Calculated properties

At the r2SCAN+rVV10 level, a 6-atom Ir cluster on bare α-MoO3(010) (lowest form found, unreacted with the surface) (remark: this method missed its lab check; includes a change of depth between the clusters) shows an energy to split into adsorbed clusters of 3 and 3 atoms of 1.93 eV.